A Zn atom (bonded to 3 O; 2.66 Å from the defect) at an O vacancy holding one H (charge -1; as H on metal; the missing O was bonded to 1 Ga and 3 Zn; nearest metals Zn at 2.0 Å, Ga at 2.2 Å, Zn at 2.5 Å, Zn at 2.5 Å and Zn at 2.7 Å) in underdense amorphous InGaZnO₄ of density 5.53 g/cm³ was studied in DFT-r2SCAN (remark: not checked against measurements; a learned potential made the glass; it may ionize in a larger cell; metals trap two of the electrons, and in HSE06 such forms are almost never as stable as charge +1; without the cell's charged background, about 0.2 eV higher per unit of positive charge; with the core hole its sign may differ), where its initial-state Zn 1s binding-energy shift (relative to its element's mean in the defect-free film) equals 0.51 eV and its initial-state Zn 1s binding-energy shift (relative to the same atom without the defect) equals -0.59 eV.
A Zn atom (bonded to 4 O; to 5 O without the defect; 2.54 Å from the defect) at interstitial H (charge -1; as H on metal; nearest metals Ga at 1.5 Å, In at 2.3 Å, Zn at 2.5 Å, Zn at 2.5 Å and Zn at 3.1 Å) in amorphous In-Ga-Zn oxide (In:Ga:Zn = 1:1:4) was studied in DFT-r2SCAN (remark: not checked against measurements; a learned potential made the glass; usually not the lowest form at this charge; includes a lasting rearrangement of the glass; without the cell's charged background, about 0.2 eV higher per unit of positive charge; with the core hole its sign may differ), where its initial-state Zn 1s binding-energy shift (relative to its element's mean in the defect-free film) equals 0.53 eV and its initial-state Zn 1s binding-energy shift (relative to the same atom without the defect) equals 0.62 eV.
A Zn atom (bonded to 4 O; 2.31 Å from the defect) at interstitial H (charge -1; as a hydroxyl; nearest metals Zn at 2.3 Å, Zn at 2.4 Å, In at 2.5 Å, In at 2.7 Å and In at 3.3 Å) in a-InGaZnO (In:Ga:Zn = 2:1:2) was studied in DFT-r2SCAN (remark: not checked against measurements; a learned potential made the glass; metals trap two of the electrons, and in HSE06 such forms are almost never as stable as charge +1; includes a lasting rearrangement of the glass; without the cell's charged background, about 0.2 eV higher per unit of positive charge; with the core hole its sign may differ), where its initial-state Zn 1s binding-energy shift (relative to its element's mean in the defect-free film) equals 0.05 eV and its initial-state Zn 1s binding-energy shift (relative to the same atom without the defect) equals -0.20 eV.
Within DFT-r2SCAN, a Zn atom (bonded to 4 O; 3.90 Å from the defect) at an O vacancy (charge +2; the missing O was bonded to 1 In and 3 Zn; nearest metals Zn at 2.0 Å, Zn at 2.2 Å, In at 2.4 Å, Zn at 2.7 Å and Zn at 3.3 Å) in amorphous ternary oxide containing indium and zinc in a mole ratio of 1 to 2 (remark: not checked against measurements; a learned potential made the glass; includes a lasting rearrangement of the glass; without the cell's charged background, about 0.2 eV higher per unit of positive charge; with the core hole its sign may differ) is found to have an initial-state Zn 1s binding-energy shift (relative to its element's mean in the defect-free film) of -0.09 eV and an initial-state Zn 1s binding-energy shift (relative to the same atom without the defect) of 0.12 eV.
Within DFT-r2SCAN, a Zn atom (neighbours O at 1.92, 1.99, 2.07 and 2.21 Å; H at 1.68 Å; nearest metal Zn at 2.77 Å; 1.68 Å from the defect) at interstitial H (charge -1; as H on metal; nearest metals Zn at 1.7 Å, In at 1.7 Å, Zn at 2.5 Å, In at 3.1 Å and In at 3.3 Å) in a-InGaZnO (In:Ga:Zn = 5:1:3) (remark: not checked against measurements; a learned potential made the glass; usually not the lowest form at this charge; without the cell's charged background, about 0.2 eV higher per unit of positive charge; with the core hole its sign may differ) is found to have an initial-state Zn 1s binding-energy shift (relative to its element's mean in the defect-free film) of 0.02 eV and an initial-state Zn 1s binding-energy shift (relative to the same atom without the defect) of -0.14 eV.
A Zn atom (bonded to 4 O; 3.77 Å from the defect) at interstitial H (charge +1; as a hydroxyl; nearest metals Zn at 2.2 Å, Ga at 2.5 Å, Ga at 2.8 Å, Zn at 2.8 Å and In at 3.0 Å) in a-InGaZnO (In:Ga:Zn = 3:1:2) was studied in DFT-r2SCAN (remark: not checked against measurements; a learned potential made the glass; without the cell's charged background, about 0.2 eV higher per unit of positive charge; with the core hole its sign may differ), where its initial-state Zn 1s binding-energy shift (relative to its element's mean in the defect-free film) equals -0.24 eV and its initial-state Zn 1s binding-energy shift (relative to the same atom without the defect) equals -0.04 eV.
A Zn atom (bonded to 4 O and 1 H; to 4 O without the defect; 1.83 Å from the defect) at an O vacancy holding one H (charge -1; as H on metal; the missing O was bonded to 1 In and 2 Zn; nearest metals Zn at 1.8 Å, In at 2.1 Å, Zn at 2.8 Å, Zn at 2.8 Å and Zn at 3.0 Å) in amorphous In-Ga-Zn oxide (In:Ga:Zn = 1:3:6) was studied in DFT-r2SCAN (remark: not checked against measurements; a learned potential made the glass; it may ionize in a larger cell; metals trap two of the electrons, and in HSE06 such forms are almost never as stable as charge +1; without the cell's charged background, about 0.2 eV higher per unit of positive charge; with the core hole its sign may differ), where its initial-state Zn 1s binding-energy shift (relative to its element's mean in the defect-free film) equals 0.01 eV and its initial-state Zn 1s binding-energy shift (relative to the same atom without the defect) equals 0.15 eV.
A Zn atom (bonded to 4 O; 3.12 Å from the defect) at an O vacancy (charge 0; the missing O was bonded to 1 In and 3 Zn; nearest metals Zn at 1.8 Å, Zn at 1.8 Å, Zn at 1.8 Å, In at 2.2 Å and Zn at 3.1 Å) in amorphous ternary oxide containing indium and zinc in a mole ratio of 1 to 3 was studied in DFT-r2SCAN (remark: not checked against measurements; a learned potential made the glass; includes a lasting rearrangement of the glass; with the core hole its sign may differ), where its initial-state Zn 1s binding-energy shift (relative to its element's mean in the defect-free film) equals -0.22 eV and its initial-state Zn 1s binding-energy shift (relative to the same atom without the defect) equals 0.13 eV.